Relaxed structures from a DFT study of W on Ga's site in GaAlAs2 (P-4m2)

They can include metastable forms and reference structures, such as a clean host or a free molecule. Learned potentials proposed many of the starting structures, and made any amorphous part.

A periodic cell (Al24As48Ga23W, atomic moments summing to 0.9 μB), relaxed in r2SCAN with forces of up to 0.15 eV/Å left:
96
Lattice="8.0284 0 -11.3381 4.0142 12.0426 -5.6691 8.0284 4.0142 11.3381" pbc="T T T"
W 12.047 12.043 -16.996
As 10.033 8.026 -12.764
As 10.032 12.041 -12.752
As 14.052 12.043 -12.752
Ga 12.042 8.027 -11.344
Ga 12.042 12.04 -11.336
As 8.028 2.005 -9.917
As 8.031 6.036 -9.914
As 12.043 6.021 -9.92
As 8.036 10.035 -9.911
As 12.049 10.031 -9.921
As 16.053 14.049 -9.917
Al 10.054 2.003 -8.497
Al 10.039 6.026 -8.506
Al 10.047 10.035 -8.503
Al 14.053 10.035 -8.503
As 6.022 4.018 -7.092
As 10.038 4.016 -7.096
As 6.029 8.02 -7.093
As 10.039 8.03 -7.091
As 14.049 8.028 -7.091
As 6.019 12.04 -7.088
As 10.055 12.041 -7.091
As 14.057 12.043 -7.091
Ga 8.03 4.009 -5.674
Ga 12.044 4.014 -5.669
Ga 4.018 8.008 -5.671
Ga 8.032 8.026 -5.671
Ga 12.043 8.028 -5.669
Ga 8.053 12.041 -5.667
Ga 12.055 12.042 -5.668
Ga 16.06 12.039 -5.668
As 8.03 2.005 -4.251
As 8.025 6.016 -4.252
As 4.017 10.037 -4.25
As 16.052 14.049 -4.25
As 4.023 2.004 -4.248
As 4.02 6.006 -4.25
As 12.037 6.02 -4.248
As 8.041 10.03 -4.247
As 12.043 10.035 -4.248
As 16.057 10.034 -4.244
As 12.043 14.048 -4.248
Al 6.028 2.006 -2.832
Al 10.033 2.007 -2.833
Al 2.012 6.018 -2.84
Al 6.022 6.016 -2.835
Al 10.029 6.021 -2.835
Al 14.049 6.037 -2.844
Al 6.043 10.038 -2.827
Al 10.041 10.034 -2.831
Al 14.048 10.039 -2.835
Al 14.049 14.051 -2.837
Al 18.048 14.052 -2.828
As 2.005 4.018 -1.424
As 6.018 4.012 -1.42
As 10.017 4.015 -1.426
As 14.057 4.014 -1.417
As 6.021 8.026 -1.426
As 10.035 8.026 -1.422
As 14.045 8.036 -1.424
As 10.035 12.044 -1.422
As 14.047 12.046 -1.423
Ga 4.009 4.013 -0.002
Ga 8.02 4.014 0.002
Ga 12.02 4.018 -0.003
Ga 8.027 8.026 -0.003
Ga 12.04 8.027 0.001
Ga 16.053 8.049 0
Ga 8.032 12.039 0.003
Ga 12.04 12.036 -0.002
Ga 16.052 12.05 -0.002
Ga 16.051 16.052 0.005
As 4.025 2.01 1.423
As 8.025 6.021 1.421
As 12.038 6.024 1.425
As 8.028 10.03 1.421
As 12.041 10.032 1.423
As 12.041 14.048 1.412
Al 6.026 2.009 2.837
Al 6.019 6.023 2.834
Al 10.033 6.021 2.833
Al 14.034 6.019 2.846
Al 10.034 10.033 2.834
Al 14.051 10.037 2.829
Al 10.037 14.032 2.825
Al 14.047 14.031 2.823
As 6.022 4.017 4.247
As 10.036 4.014 4.246
As 10.032 8.026 4.246
As 10.035 12.035 4.247
Ga 8.029 4.017 5.665
Ga 8.026 8.031 5.668
Ga 12.039 8.022 5.665
As 8.028 6.022 7.087
Al 10.038 6.036 8.491

A periodic cell (Al24As48Ga23W, charge +2, atomic moments summing to 0.9 μB), relaxed in r2SCAN:
96
Lattice="8.0284 0 -11.3381 4.0142 12.0426 -5.6691 8.0284 4.0142 11.3381" pbc="T T T"
As 10.038 8.029 -12.767
As 10.042 12.042 -12.736
As 14.052 12.047 -12.737
Ga 12.038 8.039 -11.338
Ga 12.049 12.041 -11.311
As 8.033 2.008 -9.969
As 8.035 6.032 -9.92
As 12.048 6.03 -9.926
As 8.032 10.046 -9.905
As 12.038 10.033 -9.91
As 16.053 14.059 -9.91
Al 10.081 1.996 -8.473
Al 10.048 6.022 -8.514
Al 10.041 10.023 -8.491
Al 14.048 10.033 -8.505
Al 14.049 14.045 -8.494
As 6.032 4.014 -7.099
As 10.025 4.018 -7.098
As 6.044 8.014 -7.099
As 10.046 8.014 -7.084
As 14.048 8.03 -7.094
As 10.045 12.044 -7.103
As 14.04 12.038 -7.095
As 6.031 12.048 -7.039
Ga 8.029 4.002 -5.665
Ga 12.048 4.004 -5.682
Ga 8.048 8.013 -5.668
Ga 12.055 8.027 -5.664
Ga 12.044 12.048 -5.665
Ga 16.038 12.034 -5.678
Ga 8.107 12.043 -5.613
As 4.02 6.009 -4.255
As 8.037 6.011 -4.255
As 4.013 10.037 -4.303
As 12.036 10.037 -4.255
As 16.051 10.037 -4.256
As 12.04 14.053 -4.25
As 4.018 1.998 -4.244
As 8.03 2.006 -4.238
As 12.036 6.003 -4.248
As 8.035 10.019 -4.245
As 16.05 14.034 -4.245
Al 14.06 6.062 -2.87
Al 14.042 10.046 -2.853
Al 6.024 2.018 -2.828
Al 6.031 6.021 -2.849
Al 10.035 6.026 -2.832
Al 10.045 10.036 -2.828
Al 6.067 10.051 -2.803
Al 14.036 14.048 -2.832
Al 10.048 14.05 -2.826
Al 18.022 14.064 -2.807
As 2.029 4.028 -1.431
As 6.025 4.026 -1.427
As 10.026 4.017 -1.428
As 14.05 4.013 -1.37
As 6.003 8.025 -1.435
As 10.03 8.031 -1.424
As 14.033 8.037 -1.431
As 10.035 12.043 -1.423
As 14.046 12.04 -1.426
Ga 16.06 8.097 -0.063
W 0.004 0.003 -0.006
Ga 4.033 4.029 0
Ga 8.022 4.018 0.004
Ga 8.023 8.033 -0.013
Ga 12.028 8.04 -0.004
Ga 8.049 12.039 0.014
Ga 12.039 12.036 -0.011
Ga 16.043 12.056 -0.008
Ga 11.972 4.016 0.052
As 4.025 2.024 1.424
As 8.021 6.027 1.409
As 12.033 6.038 1.422
As 8.021 10.031 1.416
As 12.037 10.039 1.414
As 12.041 14.057 1.402
Al 6.022 6.029 2.828
Al 10.018 6.03 2.832
Al 10.029 10.026 2.818
Al 14.045 10.025 2.811
Al 10.047 14.01 2.804
Al 14.033 14.006 2.806
Al 14.002 6.005 2.864
As 6.019 4.02 4.235
As 10.031 4.018 4.234
As 10.03 8.033 4.244
As 10.02 12.034 4.24
Ga 8.024 4.017 5.644
Ga 12.046 11.975 5.608
Ga 12.022 4.013 5.667
Ga 8.02 8.039 5.657
Ga 12.031 8.016 5.653
As 8.029 6.018 7.07
Al 10.023 6.065 8.471
Al 10.029 10.045 8.48

A periodic cell (Al12As24Ga11W, charge +2, net moment 1 μB), relaxed in HSE06:
48
Lattice="-4.0142 -8.0284 -5.6691 4.0142 -8.0284 5.6691 -8.0284 4.0142 5.6691" pbc="T T T"
W -4.032 -8.021 -5.65
Al -6.06 -6.044 -2.811
As -2.03 -12.032 -1.43
As -6.003 -8.035 -1.412
As -2.019 -8.026 -1.408
As -6.015 -4.024 -1.438
As -2.027 -4.014 -1.446
Ga -4.031 -12.022 0.001
Ga -8.017 -8.035 -0.001
Ga -4.016 -8.032 0.028
Ga -4.018 -4.033 -0.001
Ga -7.972 -4.028 0.051
As 0.002 -2.023 1.348
As -0.003 -14.025 1.361
As -4.019 -10.047 1.442
As 0 -10.02 1.436
As -8.019 -6.042 1.425
As -4.007 -6.022 1.42
As 0.005 -6.032 1.429
As -8.016 -1.999 1.41
As -4.02 -2.027 1.416
Al -6.045 -10.004 2.813
Al -2.01 -10.038 2.843
Al -10.001 -5.997 2.847
Al -6.006 -6.017 2.828
Al -2.008 -6.017 2.831
Al -9.993 -2.03 2.839
Al -6.019 -2.022 2.836
Al -2.046 -1.992 2.85
As -5.998 -8.027 4.233
As -2.002 -8.026 4.234
As -6.029 -4.02 4.237
As -1.998 -4.008 4.224
As -5.997 -0.011 4.235
As -6.049 -12.051 4.321
As 1.999 -8.019 4.31
Ga -8.019 -7.95 5.594
Ga -4.014 -4.012 5.632
Ga -8.023 -0.074 5.59
Ga -4 -8.025 5.662
Ga -0.071 -8.028 5.736
Ga -8.019 -4.013 5.661
As -4.008 -6.008 7.062
As -0.015 -5.992 7.099
As -4.011 -2.025 7.065
Al -2.034 -6.06 8.485
Al -5.992 -6.048 8.469
Al -5.994 -1.962 8.474

A periodic cell (Al12As24Ga11W, charge +1, net moment 2 μB), relaxed in HSE06:
48
Lattice="-4.0142 -8.0284 -5.6691 4.0142 -8.0284 5.6691 -8.0284 4.0142 5.6691" pbc="T T T"
W -4.02 -8.021 -5.651
Al -6.052 -6.029 -2.821
As -2.02 -12.038 -1.425
As -6.014 -8.03 -1.422
As -2.006 -8.026 -1.422
As -6.025 -4.016 -1.43
As -2.02 -4.015 -1.432
Ga -4.009 -8.026 0.004
Ga -8.003 -4.019 0.031
Ga -4.021 -4.024 0.002
As -0.004 -14.025 1.417
As -4.014 -10.033 1.423
As 0.004 -10.034 1.426
As -8.022 -6.034 1.421
As -4.008 -6.022 1.42
As 0.008 -6.026 1.424
As -8.022 -2 1.414
As -4.017 -2.017 1.417
As -0.001 -2.027 1.409
Al -6.03 -10.017 2.816
Al -2.008 -10.038 2.834
Al -10.012 -6.013 2.842
Al -6.012 -6.019 2.829
Al -2.004 -6.017 2.831
Al -10.009 -2.013 2.837
Al -6.02 -2.015 2.831
Al -2.031 -2.004 2.846
As -6.007 -8.029 4.232
As -2.001 -8.029 4.233
As -6.026 -4.017 4.236
As -2.01 -4.014 4.239
As -6.011 -0.007 4.234
As -6.029 -12.044 4.258
As 2.005 -8.028 4.258
Ga -8.021 -7.991 5.622
Ga -8.026 -0.038 5.622
Ga -4.005 -8.027 5.661
Ga -0.034 -8.03 5.701
Ga -8.021 -4.015 5.664
Ga -4.019 -4.016 5.654
Ga -0.012 -4.002 5.669
Ga -4.01 -0.004 5.665
As -4.015 -6.02 7.073
As -0.013 -6.009 7.09
As -4.013 -2.013 7.074
Al -6.006 -6.044 8.485
Al -2.024 -6.044 8.491
Al -6.003 -1.98 8.488

A periodic cell (Al12As24Ga11W, net moment 1 μB), relaxed in HSE06 with forces of up to 0.19 eV/Å left:
48
Lattice="-4.0142 -8.0284 -5.6691 4.0142 -8.0284 5.6691 -8.0284 4.0142 5.6691" pbc="T T T"
Al -6.024 -6.02 -2.836
As -1.999 -12.045 -1.431
As -6.011 -8.027 -1.434
As -1.999 -8.026 -1.438
As -6.001 -4.011 -1.434
As -1.989 -4.013 -1.443
Ga -4.008 -12.039 -0.009
Ga -4.002 -8.024 -0.01
Ga -8.004 -4.015 -0.01
Ga -3.993 -4.016 -0.013
As 0.009 -14.081 1.414
As -4.007 -10.031 1.411
As 0.011 -10.035 1.407
As -8.019 -6.026 1.409
As -4.003 -6.02 1.412
As 0.01 -6.026 1.407
As -8.017 -2.003 1.404
As -4.008 -2.011 1.409
As 0.01 -1.98 1.408
Al -6.02 -10.029 2.816
Al -1.997 -10.035 2.825
Al -10.017 -6.024 2.833
Al -6.014 -6.023 2.823
Al -1.997 -6.024 2.825
Al -10.011 -2.006 2.826
Al -6.015 -2.008 2.821
Al -2.007 -2.007 2.832
As -6.019 -12.044 4.245
As -6.023 -8.031 4.225
As -2.012 -8.032 4.234
As 2.003 -8.033 4.231
As -6.024 -4.014 4.227
As -2.004 -4.017 4.235
As -6.014 -0.006 4.231
Ga -8.02 -8.036 5.664
Ga -4.018 -8.027 5.653
Ga -0.012 -8.029 5.664
Ga -8.024 -4.015 5.662
Ga -4.015 -4.019 5.651
Ga -8.018 0.001 5.662
Ga -4.007 -0.002 5.656
As -4.007 -6.023 7.073
As 0 -6.019 7.082
As -4.01 -2.013 7.069
Al -6.009 -6.038 8.48
Al -2.005 -6.033 8.49
Al -6.01 -1.993 8.484
W -4.024 -4.012 11.301

A periodic cell (Al12As24Ga11W, charge +3), relaxed in HSE06 with forces of up to 0.10 eV/Å left:
48
Lattice="-4.0142 -8.0284 -5.6691 4.0142 -8.0284 5.6691 -8.0284 4.0142 5.6691" pbc="T T T"
W -4.026 -8.01 -5.638
Al -6.073 -6.06 -2.814
As -6.034 -4.032 -1.458
As -2.038 -12.02 -1.424
As -6 -8.037 -1.407
As -2.015 -8.023 -1.392
As -2.047 -4.014 -1.429
Ga -4.041 -12.011 -0.002
Ga -4.019 -8.033 0.032
Ga -4.044 -4.049 0.005
Ga -7.952 -4.036 0.078
As -0.005 -1.987 1.343
As 0.012 -14.031 1.358
As -4.02 -10.047 1.443
As -0.002 -10.018 1.447
As -8.023 -6.057 1.423
As -4.016 -6.028 1.424
As 0.01 -6.032 1.441
As -8.013 -1.996 1.405
As -4.026 -2.04 1.41
Al -6.046 -9.981 2.798
Al -2.017 -10.038 2.839
Al -6.009 -6.018 2.831
Al -2.014 -6.005 2.824
Al -6.02 -2.029 2.839
Al -9.984 -5.985 2.859
Al -9.971 -2.034 2.855
Al -2.073 -1.99 2.861
As -5.979 -8.028 4.238
As -1.985 -8.019 4.214
As -6.022 -4.024 4.239
As -1.998 -4.006 4.22
As -5.993 -0.012 4.239
As -6.105 -12.058 4.308
As 2.045 -8.018 4.321
Ga -8.01 -7.916 5.568
Ga -4.008 -4.01 5.63
Ga -8.022 -0.104 5.568
Ga -3.979 -8.025 5.658
Ga -8.005 -4.011 5.661
Ga -3.998 -0.016 5.665
Ga -0.099 -8.033 5.762
As -4.008 -6.008 7.055
As -0.013 -5.983 7.088
As -4.013 -2.029 7.064
Al -5.985 -6.068 8.463
Al -2.034 -6.089 8.464
Al -5.985 -1.935 8.472

A periodic cell (Al12As24Ga11W, charge -3, net moment 2 μB), relaxed in HSE06:
48
Lattice="-4.0142 -8.0284 -5.6691 4.0142 -8.0284 5.6691 -8.0284 4.0142 5.6691" pbc="T T T"
Al -5.976 -6.013 -2.862
Al -2.015 -10.076 -2.823
Al -2.02 -6 -2.827
As -1.988 -8.033 -1.451
As -1.993 -12.096 -1.426
As -6.019 -8.013 -1.434
As -5.995 -4.001 -1.433
As -1.949 -3.997 -1.421
Ga -3.991 -8.028 -0.023
Ga -0.015 -8.035 0.012
Ga -8.032 -4.017 -0.034
Ga -3.977 -3.996 -0.023
Ga -0.018 -12.159 0.071
Ga 0.027 -3.929 0.083
As 0.029 -14.202 1.432
As 0.003 -10.065 1.374
As -4.007 -10.044 1.383
As -8.036 -6.028 1.415
As -4.016 -6.016 1.405
As -0.01 -6.017 1.392
As -8.042 -2.019 1.418
As -4.002 -2.016 1.433
As 0.037 -1.883 1.442
Al -6.001 -10.085 2.828
Al -1.995 -10.041 2.812
Al 1.99 -10.047 2.822
Al -6.031 -6.056 2.828
Al 1.989 -6.062 2.824
Al -2.01 -6.047 2.829
Al -6.026 -1.998 2.826
Al -1.957 -1.999 2.825
As -6.029 -12.06 4.247
As -6.065 -8.062 4.23
As -2.052 -8.051 4.238
As 1.954 -8.058 4.206
As -6.035 -4.027 4.225
As -2.024 -4.035 4.232
As -6.023 -0.003 4.245
Ga 0 -8.057 5.646
Ga -4.054 -8.043 5.655
Ga 0.009 -4.053 5.656
Ga -4.02 -4.048 5.664
Ga -4.005 -0.016 5.666
As 0.014 -6.053 7.077
As -4.018 -6.046 7.094
As -4.019 -2.031 7.081
Al -1.98 -6.011 8.505
W -4.065 -4.03 11.243

A periodic cell (Al12As24Ga11W, charge -2, net moment 1 μB), relaxed in HSE06 with forces of up to 0.16 eV/Å left:
48
Lattice="-4.0142 -8.0284 -5.6691 4.0142 -8.0284 5.6691 -8.0284 4.0142 5.6691" pbc="T T T"
Al -2.021 -10.07 -2.814
Al -5.996 -6.03 -2.83
Al -2.013 -6.003 -2.814
As -1.987 -12.091 -1.429
As -6.021 -8.029 -1.417
As -1.994 -8.034 -1.437
As -6.029 -4.011 -1.428
As -1.986 -3.995 -1.422
Ga 0.007 -12.129 0.037
Ga -3.994 -8.025 -0.008
Ga -0.009 -8.039 0.008
Ga -8.065 -4.013 -0.029
Ga -4.006 -4.005 -0.014
Ga 0.006 -3.958 0.046
As 0.008 -10.065 1.379
As -4.004 -10.043 1.392
As -8.048 -6.027 1.418
As -4.013 -6.014 1.417
As -0.001 -6.021 1.391
As -8.046 -2.013 1.417
As -4.004 -2.018 1.429
As 0.019 -14.143 1.453
As 0.007 -1.935 1.451
Al -6.014 -10.075 2.805
Al -1.992 -10.046 2.816
Al -6.036 -6.046 2.822
Al -1.997 -6.049 2.829
Al -6.029 -2.001 2.82
Al -1.983 -2.013 2.849
As -6.059 -12.06 4.218
As -6.04 -8.062 4.214
As -2.002 -8.054 4.243
As 2.033 -8.054 4.213
As -6.038 -4.025 4.22
As -2.017 -4.044 4.24
As -6.032 0.001 4.23
Ga 0.046 -8.05 5.646
Ga -4.028 -8.046 5.645
Ga -4.028 -4.048 5.655
Ga 0.012 -4.045 5.658
Ga -4.021 -0.007 5.662
As -4.02 -6.048 7.073
As 0.018 -6.048 7.08
As -4.022 -2.027 7.06
Al -6.029 -6.027 8.481
Al -1.994 -6.019 8.48
Al -6.026 -2.045 8.483
W -4.03 -4.02 11.312

A periodic cell (Al12As24Ga11W, charge -1, net moment 2 μB), relaxed in HSE06:
48
Lattice="-4.0142 -8.0284 -5.6691 4.0142 -8.0284 5.6691 -8.0284 4.0142 5.6691" pbc="T T T"
Al -2.004 -10.046 -2.795
Al -6.013 -6.018 -2.811
Al -1.997 -6.004 -2.8
As -1.99 -12.072 -1.421
As -6.02 -8.022 -1.409
As -1.996 -8.022 -1.418
As -6.027 -4 -1.418
As -1.99 -3.986 -1.418
Ga 0.005 -12.11 0.04
Ga -4.001 -8.015 0.004
Ga -0.001 -8.029 0.014
Ga -8.063 -4.006 -0.024
Ga -4.006 -4 -0.004
Ga 0.003 -3.955 0.041
As 0.006 -10.054 1.394
As -4.005 -10.03 1.406
As -8.047 -6.015 1.421
As -4.015 -6.008 1.425
As -0.004 -6.01 1.398
As -8.043 -2.003 1.415
As -4.006 -2.002 1.427
As 0.014 -14.118 1.483
As 0.008 -1.944 1.48
Al -6.025 -10.039 2.8
Al -1.994 -10.035 2.826
Al -6.036 -6.029 2.83
Al -2 -6.032 2.832
Al -6.03 -1.993 2.823
Al -2.002 -2.001 2.859
As -6.048 -12.044 4.189
As -6.039 -8.045 4.226
As -2.002 -8.038 4.246
As 2.026 -8.037 4.183
As -6.038 -4.01 4.226
As -2.012 -4.028 4.244
As -6.033 0.011 4.236
Ga -4.026 -8.035 5.647
Ga 0.04 -8.035 5.644
Ga -4.027 -4.027 5.651
Ga 0.01 -4.025 5.666
Ga -4.026 0.009 5.664
As -4.016 -6.031 7.068
As 0.017 -6.036 7.085
As -4.023 -2.012 7.061
Al -6.02 -6.03 8.474
Al -2.002 -6.025 8.473
Al -6.024 -2.009 8.477
W -4.026 -4.014 11.318

A periodic cell (Al12As24Ga11W, charge -1), relaxed in HSE06:
48
Lattice="-4.0142 -8.0284 -5.6691 4.0142 -8.0284 5.6691 -8.0284 4.0142 5.6691" pbc="T T T"
Al -2.009 -10.049 -2.83
Al -6.011 -6.011 -2.83
As -1.996 -12.051 -1.423
As -6.026 -8.022 -1.421
As -1.999 -8.022 -1.436
As -6.015 -4.005 -1.421
As -1.992 -4.01 -1.422
Ga 0.003 -12.069 0.021
Ga -4.004 -8.02 -0.012
Ga -0.008 -8.026 0.008
Ga -8.036 -4.012 -0.018
Ga -4.002 -4.005 -0.001
Ga 0.001 -3.989 0.027
As 0.009 -14.092 1.423
As -4.001 -10.03 1.4
As 0.007 -10.039 1.407
As -8.03 -6.02 1.417
As -4.011 -6.017 1.421
As 0.001 -6.02 1.414
As -8.029 -2.005 1.41
As -4.016 -2.004 1.425
As 0.002 -1.962 1.426
Al -6.006 -10.04 2.82
Al -1.998 -10.035 2.827
Al 2.003 -10.047 2.827
Al -6.028 -6.026 2.83
Al -2.002 -6.028 2.835
Al 2.002 -6.023 2.829
Al -10.03 -1.987 2.834
Al -6.028 -2.001 2.829
Al -2 -2.013 2.844
As -6.039 -12.045 4.237
As -6.035 -8.033 4.229
As -2.018 -8.036 4.245
As 2.012 -8.039 4.239
As -6.032 -4.014 4.235
As -2.015 -4.024 4.25
As -6.03 -0.003 4.242
Ga -4.03 -8.029 5.659
Ga 0.002 -8.031 5.657
Ga -4.024 -4.021 5.667
Ga 0.009 -4.022 5.662
Ga -4.022 0.001 5.667
As -4.016 -6.028 7.084
As 0.007 -6.026 7.082
As -4.018 -2.008 7.081
Al -1.994 -6.025 8.497
W -4.026 -4.012 11.317

A periodic cell (Al12As24Ga11W, net moment 3 μB), relaxed in HSE06:
48
Lattice="-4.0142 -8.0284 -5.6691 4.0142 -8.0284 5.6691 -8.0284 4.0142 5.6691" pbc="T T T"
W -4.012 -8.025 -5.638
Al -1.987 -10.042 -2.792
Al -6.039 -6.017 -2.799
Al -1.985 -6.004 -2.795
As -2.001 -12.068 -1.421
As -6.021 -8.024 -1.408
As -1.996 -8.022 -1.414
As -6.048 -4.002 -1.409
As -2.012 -3.986 -1.411
Ga -4.004 -8.016 0.003
Ga -8.073 -4.008 -0.002
Ga -4.025 -4.007 0.006
Ga 0 -3.98 -0.001
As 0.004 -10.057 1.402
As -4.001 -10.029 1.404
As -8.043 -6.018 1.419
As -4.016 -6.014 1.425
As -0.001 -6.006 1.404
As -8.043 -2.002 1.416
As -4.011 -2.003 1.424
As 0.004 -14.046 1.501
As 0.001 -2.006 1.501
Al -6.021 -10.029 2.787
Al -2 -10.041 2.829
Al -6.031 -6.026 2.829
Al -2.002 -6.024 2.83
Al -6.029 -1.999 2.824
Al -2.026 -2.009 2.871
As -6.051 -12.044 4.173
As -6.017 -8.046 4.225
As -1.98 -8.037 4.234
As 2.041 -8.031 4.183
As -6.033 -4.013 4.227
As -6.029 0.011 4.231
As -2.015 -4.029 4.25
Ga -4.003 -8.039 5.643
Ga -8.019 -8.064 5.661
Ga 0.042 -8.037 5.654
Ga -8.022 -4.014 5.675
Ga -4.027 -4.028 5.653
Ga 0.003 -4.02 5.668
Ga -4.025 0.008 5.663
As -4.016 -6.037 7.061
As 0.016 -6.035 7.077
As -4.017 -2.011 7.056
Al -6.013 -6.036 8.467
Al -2.006 -6.036 8.458
Al -6.012 -1.996 8.466

A periodic cell (Al12As24Ga11W, charge +2, net moment 1 μB), relaxed in DD-RSH-CAM with forces of up to 0.13 eV/Å left:
48
Lattice="-4.0142 -8.0284 -5.6691 4.0142 -8.0284 5.6691 -8.0284 4.0142 5.6691" pbc="T T T"
W -4.035 -8.016 -5.65
Al -6.059 -6.046 -2.814
As -2.026 -4.014 -1.451
As -2.028 -12.031 -1.436
As -6 -8.036 -1.417
As -2.021 -8.026 -1.414
As -6.02 -4.025 -1.445
Ga -4.031 -12.021 -0.001
Ga -8.017 -8.034 -0.003
Ga -4.015 -8.035 0.031
Ga -4.019 -4.031 -0.004
Ga -7.977 -4.03 0.05
As 0.002 -2.015 1.345
As -0.002 -14.03 1.364
As 0.001 -10.019 1.44
As -8.02 -6.044 1.433
As -4.008 -6.02 1.422
As 0.007 -6.033 1.439
As -8.016 -1.998 1.411
As -4.02 -2.03 1.423
As -4.02 -10.05 1.453
Al -6.048 -10.008 2.816
Al -2.008 -10.038 2.844
Al -10.006 -5.996 2.845
Al -6.004 -6.017 2.828
Al -2.009 -6.017 2.831
Al -9.994 -2.03 2.836
Al -6.02 -2.022 2.836
Al -2.042 -1.991 2.847
As -5.999 -8.027 4.227
As -1.997 -8.026 4.229
As -6.028 -4.021 4.232
As -1.998 -4.007 4.216
As -5.999 -0.01 4.229
As -6.057 -12.051 4.322
As 2.005 -8.02 4.308
Ga -8.018 -7.953 5.596
Ga -4.013 -4.014 5.632
Ga -8.023 -0.073 5.592
Ga -3.999 -8.023 5.66
Ga -0.065 -8.029 5.737
Ga -8.02 -4.011 5.661
As -4.007 -6.008 7.069
As -0.016 -5.989 7.103
As -4.011 -2.025 7.068
Al -2.033 -6.056 8.488
Al -5.992 -6.046 8.471
Al -5.991 -1.965 8.477

A periodic cell (Al12As24Ga11W, charge +1, net moment 2 μB), relaxed in DD-RSH-CAM with forces of up to 0.11 eV/Å left:
48
Lattice="-4.0142 -8.0284 -5.6691 4.0142 -8.0284 5.6691 -8.0284 4.0142 5.6691" pbc="T T T"
W -4.019 -8.019 -5.652
Al -6.053 -6.03 -2.823
As -2.018 -12.037 -1.43
As -6.011 -8.03 -1.427
As -2.008 -8.026 -1.429
As -6.03 -4.018 -1.436
As -2.02 -4.016 -1.437
Ga -4.009 -8.028 0.007
Ga -8.008 -4.021 0.031
Ga -4.022 -4.022 -0.001
As -0.005 -14.033 1.421
As -4.015 -10.036 1.433
As 0.005 -10.033 1.429
As -8.022 -6.036 1.429
As -4.007 -6.021 1.422
As 0.009 -6.027 1.433
As -8.022 -1.998 1.416
As -4.017 -2.019 1.424
As -0.001 -2.02 1.408
Al -6.033 -10.019 2.819
Al -2.006 -10.038 2.835
Al -10.015 -6.013 2.84
Al -6.01 -6.019 2.829
Al -2.005 -6.018 2.831
Al -10.009 -2.014 2.835
Al -6.021 -2.015 2.83
Al -2.028 -2.003 2.844
As -6.007 -8.029 4.227
As -1.996 -8.029 4.229
As -6.024 -4.017 4.231
As -2.011 -4.013 4.232
As -6.012 -0.007 4.228
As -6.035 -12.044 4.256
As 2.012 -8.028 4.256
Ga -8.02 -7.996 5.624
Ga -8.026 -0.037 5.624
Ga -4.003 -8.025 5.659
Ga -0.027 -8.031 5.702
Ga -8.022 -4.013 5.663
Ga -4.019 -4.017 5.655
Ga -0.012 -4 5.667
Ga -4.01 -0.002 5.663
As -4.015 -6.022 7.081
As -0.015 -6.006 7.093
As -4.014 -2.012 7.076
Al -6.006 -6.043 8.487
Al -2.024 -6.042 8.493
Al -6 -1.981 8.49

A periodic cell (Al12As24Ga11W, net moment 1 μB), relaxed in DD-RSH-CAM with forces of up to 0.23 eV/Å left:
48
Lattice="-4.0142 -8.0284 -5.6691 4.0142 -8.0284 5.6691 -8.0284 4.0142 5.6691" pbc="T T T"
Al -6.024 -6.021 -2.838
As -1.996 -12.045 -1.436
As -6.008 -8.027 -1.439
As -2.001 -8.026 -1.445
As -6.005 -4.012 -1.44
As -1.987 -4.014 -1.448
Ga -4.009 -12.037 -0.011
Ga -4.001 -8.027 -0.008
Ga -8.007 -4.018 -0.009
Ga -3.994 -4.014 -0.015
As 0.008 -14.09 1.416
As -4.008 -10.034 1.421
As 0.011 -10.035 1.41
As -8.019 -6.028 1.417
As -4.003 -6.018 1.414
As 0.011 -6.027 1.417
As -8.017 -2.001 1.405
As -4.008 -2.012 1.417
As 0.01 -1.971 1.405
Al -6.023 -10.032 2.819
Al -1.995 -10.035 2.825
Al -10.021 -6.024 2.831
Al -6.012 -6.023 2.823
Al -1.999 -6.024 2.826
Al -10.012 -2.007 2.824
Al -6.016 -2.008 2.82
Al -2.004 -2.005 2.83
As -6.025 -12.044 4.246
As -6.025 -8.032 4.22
As -2.008 -8.032 4.23
As 2.01 -8.033 4.231
As -6.022 -4.014 4.222
As -2.005 -4.016 4.228
As -6.017 -0.005 4.225
Ga -8.02 -8.04 5.666
Ga -4.018 -8.024 5.651
Ga -0.007 -8.03 5.665
Ga -8.024 -4.014 5.661
Ga -4.014 -4.021 5.653
Ga -8.019 0.002 5.664
Ga -4.008 0 5.654
As -4.007 -6.024 7.081
As -0.001 -6.016 7.085
As -4.011 -2.011 7.072
Al -6.009 -6.036 8.483
Al -2.005 -6.03 8.493
Al -6.007 -1.995 8.488
W -4.024 -4.01 11.299

A periodic cell (Al12As24Ga11W, charge +3), relaxed in DD-RSH-CAM with forces of up to 0.19 eV/Å left:
48
Lattice="-4.0142 -8.0284 -5.6691 4.0142 -8.0284 5.6691 -8.0284 4.0142 5.6691" pbc="T T T"
W -4.028 -8.006 -5.639
Al -6.072 -6.063 -2.818
As -6.041 -4.034 -1.466
As -2.036 -12.017 -1.429
As -5.997 -8.037 -1.412
As -2.018 -8.022 -1.399
As -2.046 -4.015 -1.434
Ga -4.041 -12.01 -0.004
Ga -4.018 -8.036 0.035
Ga -4.047 -4.047 0.001
Ga -7.961 -4.039 0.075
As -0.006 -1.977 1.341
As 0.013 -14.04 1.361
As -8.023 -6.059 1.43
As -4.016 -6.026 1.426
As -8.012 -1.994 1.406
As -4.027 -2.042 1.416
As -4.021 -10.051 1.453
As -0.001 -10.018 1.451
As 0.011 -6.032 1.45
Al -6.048 -9.984 2.803
Al -2.016 -10.038 2.84
Al -6.007 -6.018 2.831
Al -2.015 -6.005 2.824
Al -6.022 -2.029 2.839
Al -9.988 -5.984 2.856
Al -9.971 -2.034 2.852
Al -2.069 -1.989 2.857
As -5.979 -8.027 4.234
As -1.977 -8.018 4.209
As -6.021 -4.025 4.235
As -1.998 -4.005 4.212
As -5.994 -0.013 4.235
As -6.117 -12.058 4.309
As 2.053 -8.019 4.317
Ga -8.01 -7.923 5.572
Ga -4.007 -4.012 5.629
Ga -8.022 -0.099 5.573
Ga -3.976 -8.023 5.656
Ga -8.006 -4.009 5.66
Ga -3.998 -0.015 5.664
Ga -0.089 -8.033 5.761
As -4.008 -6.007 7.064
As -0.014 -5.981 7.093
As -4.013 -2.03 7.068
Al -5.986 -6.068 8.466
Al -2.033 -6.086 8.469
Al -5.983 -1.936 8.476
